Calculated properties

According to r2SCAN, trigonal Pd$_{8}$B in P-3m1 has a net magnetic moment μ of 0.0 μ_B/atom.
When TeO3 (R-3c) is measured, the formation enthalpy is -352 kJ/mol. At the PBE level, cubic TeO$_{3}$ in Fd-3m shows an enthalpy of formation of -0.8 eV/atom.
At the G0W0 with the Bethe-Salpeter equation (from r2SCAN) level, orthorhombic MgKBr$_{3}$ in Pnma shows a computed optical gap E$_{opt}$ from G_0W_0 plus the Bethe-Salpeter equation of 5.75 eV, a lowest direct exciton energy (G0W0+BSE) of 5.75 eV and a computed excitonic binding energy entering the optical bandgap of 0.62 eV.
At the PBEsol level, tetragonal LuPO$_{4}$ in I4$_{1}$/a shows a constant-volume pressure rise per kelvin at 300 K from DFT-PBEsol of 3.81 MPa/K.
According to r2SCAN+rVV10, orthorhombic Cu$_{2}$Cs$_{7}$Cl$_{11}$ in Pmm2 has a computed minimum direct band gap of 0.73 eV.
Measurements on GaF3 (rhombohedral, R-3c) find a band gap of 9.6 eV. According to DD-r2SCANH with spin-orbit coupling, rhombohedral GaF$_{3}$ in R-3 has a computed E$_{gap}$ of 12.3 eV.
At the r2SCAN+U+rVV10 level, monoclinic CrVO$_{4}$H in Pm shows a cell volume per atom of 9 Å3/atom.
According to r2SCAN, RbTl(SO4)2 in R32 has a cell volume per atom of 15 Å3/atom.